At the PBEsol level, TiNbN$_2$ [P4/mmm] (+1.6% uniaxial deformation along [001]) shows an energy relative to the unstrained cell of 4.435 meV/atom and a uniaxial stress, positive in tension of 9.307 GPa.
At the LDA level, LaSe [Fm$\bar{3}$m] (at the lattice parameters of LaS) (remark: without LO-TO splitting) shows a highest zone-center phonon frequency of 230 cm⁻¹.
According to HSEsol, HfZrSi$_2$O$_8$ [C222] has a calculated band gap of 5.24 eV.
According to PBEsol, sulvanite Cu$_3$NbS$_4$ [P$\bar{4}$3m] (+1% uniaxial deformation along [001]) has a density of 4.228 g/cm³, a mean distance to the nearest neighbour of 2.319 Å, a shortest distance from S to its first shell of neighbours of 2.305 Å, a longest distance from S to its first shell of neighbours of 2.345 Å and a mean transverse strain of -0.120 %.
At the PBE+U level, Na$_2$Ni$_2$O$_3$F$_2$ [C2] shows a net magnetic moment of 0.00 μB per atom.
At the PBEsol level, Sb2S2Te [I4/mmm] (at 8 GPa) shows a volume of 22.1 Å³ per atom.
At the PET-MAD-S 1.6 (machine-learned potential) level, MgZnSe$_2$ [R3m] (-0.75% (0001) biaxial strain) shows an energy relative to the unstrained cell of 0.877 meV/atom and a mean in-plane stress, positive in tension of -0.784 GPa.
At the MEAM (force field) level, MnFe$_2$Ni$_2$ [P4/mmm] (-1.5% uniaxial deformation along [001]) shows an energy relative to the unstrained cell of 1.412 meV/atom and a uniaxial stress, positive in tension of -2.546 GPa.
At the r2SCAN level, ScHf$_5$ [P$\bar{6}$2m] shows a volume of 22.5 Å³ per atom.
According to PBEsol, PbVN2F2 [Pm] has a formation energy of -0.99 eV per atom.
At the PBEsol level, CsCuO$_2$ [Cmcm] (+1.5% biaxial (001) strain at constant perpendicular cell length) (remark: without LO-TO splitting) shows a highest zone-center phonon frequency of 653 cm⁻¹.
According to PBE, Sn$_2$ZrSiO$_6$ [Amm2] has a calculated band gap of 2.04 eV.
At the LDA level, PbCdS$_2$ [Cm] shows a formation energy of -0.67 eV per atom.
According to PBEsol, KLaRuO$_4$ [I4mm] has a lattice constant a of 3.853 Å, a lattice constant c of 12.49 Å, a density of 6.143 g/cm³, a mean distance to the nearest neighbour of 2.085 Å, a shortest distance from K to its first shell of neighbours of 2.461 Å and a longest distance from K to its first shell of neighbours of 2.743 Å.
According to PBE, Hg$_8$S$_3$Se$_3$Te$_2$ [P3m1] has a formation energy of -0.14 eV per atom.
According to WC, La3TiAl2O9 [Cmmm] (-0.8% biaxial strain in the (001) plane) has a net magnetic moment of 0.06 μB per atom.